Formula & Symmetry & System & Functional & Remark & Result & measured \\
\hline
GaAlN$_{2}$ & R3m & $\mathrm{C_{N}}$ defect (next to 1 Al and 3 Ga), 1-in-16 replacement & r2SCAN & - & a-axis length 3.136 Å; lattice parameter c 30.97 Å; mean distance between the dopant and its 4 nearest neighbours 1.951 Å; per-atom volume change ΔV/V$_{0}$ 0.815 % & - \\
Cd5CuZnSTe6 & P1 & close pair & mBEEF & doubtful: it includes the strain energy of another functional's geometry & E(pair) − E(isolated defects) -0.168 eV & - \\
InAl$_{5}$As$_{6}$ & Pm & - & r2SCAN & - & volume per atom 24 Å3/atom & - \\
InGa3Se3S & - & neutral S vacancy in a sheet, 48-atom cell, from the pure elements & r2SCAN & - & ΔE$_{f}$ 3.5 eV & - \\
V$_{2}$Mo$_{2}$Al$_{3}$ & R$\bar{3}$m & $\mathrm{Vac_{Mo}}^{0}$ defect, 28-atom simulation cell, with respect to the elemental phases & LDA & doubtful: it includes the strain energy of another functional's geometry & ΔE$_{f}$ 2.2 eV & - \\
Cd$_{2}$SnO$_{4}$ & Pbam & $\mathrm{Cr_{Sn}}$ defect, 1-in-4 replacement & PBEsol+DMFT & - & largest persistent d-electron local moment in the paramagnet 2.035 μB; highest instantaneous on-site magnetic moment of the d electrons 2.354 μB & - \\
Y$_{5}$Ga$_{2}$Ge$_{2}$ & Cm & - & HSE06 & - & electronic DOS in a window of about ±0.4 eV centered on the Fermi energy 0.543 states/eV per atom; E$_{mix}$ (ref. Y$_{5}$Ga$_{4}$ and Y$_{5}$Ge$_{4}$, both C2/m) -22.18 meV per atom & - \\
In$_{2}$Al$_{5}$As$_{5}$Sb$_{2}$ & Cm & $\mathrm{In_{Al}}^{0}$ defect (site 2 of 5), calculated in a cell of 42 atoms & HSE06 & - & calculated maximum gap around the Fermi energy 0.967 eV; calculated energy gap between occupied and unoccupied states 0.967 eV & - \\
Ti$_{2}$CoNi$_{2}$Si$_{4}$ & P3m1 & (11$\bar{2}$0) surface plane, 5.8 Å thick film & r2SCAN & - & calculated E$_{gap}$ 0.0 eV & - \\
ScW & P4/nmm & - & PBEsol & - & heat of formation 0.1 eV atom⁻¹ & - \\
La3IrNi2Sn3 & P31m & neutral Sn vacancy, 27-atom cell & r2SCAN & - & average outward movement of the atoms coordinating the defect site 0.247 Å; maximum host-atom displacement 0.350 Å & - \\
fcc Ni & - & (111) surface plane, 10.0 Å thick film & MEAM (force field) & - & surface energy per unit area 1.6 J m⁻² & Ni (Fm-3m): mean surface energy 2.28 J/m² (solid-vapor surface) \\